Calculated properties

hydroxylated α-Al2O3(0001) surface with 15.3 bridging OH groups per nm², Cl atom (in Cl2HHfO; bonded to Hf; accepting an H bond from O; Cl-Hf 2.43 Å) of the adsorbed product of the step O-HfCl3* + H2O → O-HfCl2(OH)* + HCl (earlier: HfCl4 binds at O-H and loses Cl as HCl), coverage 0.73 per nm² by HSE06 ΔSCF on r²SCAN+rVV10 geometries (remark: not checked against measurements; the product may have lower forms) → Cl 2p3/2 core-level shift with respect to Hf-bound Cl in gaseous HfCl4 -3.12 eV
pristine RuAl(110), Cl atom (in Cl3Nb; bonded to Nb, and to Ru of the surface) of reacted NbCl5 (split into Cl3Nb (on Al and Ru) and 2 × Cl (on Al and Ru)), coverage 1.00 per nm² by RPBE ΔSCF on r²SCAN+rVV10 geometries (remark: not checked against measurements; other products may be lower) → Cl 2p3/2 core-electron binding energy (CEBE) shift, with the work function of the surface without adsorbate added, vs. the mean CEBE of the inequivalent Cl atoms attached to Nb in an isolated NbCl5 molecule -2.35 eV
pristine TiN(100), Cl atom (bonded to Ti of the surface; one of 2 alike) of the adsorbed product of the step HfCl3* → HfCl2* + Cl* (earlier: HfCl4 dissociates at its bond to Cl), coverage 0.86 per nm² by PBEsol ΔSCF on r²SCAN+rVV10 geometries (remark: not checked against measurements; the product may have lower forms) → Cl 2p3/2 BE shift (after adding the work function of the surface without adsorbates, reference: Cl attached to Hf in HfCl4 vapor) -5.33 eV
bare Cu(100) slab, Cl atom (in ClMoO2; bonded to Mo) of reacted MoO2Cl2 (split into ClMoO2 (on Cu) and Cl (on Cu)), coverage 0.99 per nm² by PBEsol ΔSCF on r²SCAN+rVV10 geometries (remark: not checked against measurements; other products may be lower) → Cl 2p3/2 BE shift (after adding the work function of the surface without adsorbates, reference: Cl attached to Mo in MoO2Cl2 vapor) -3.24 eV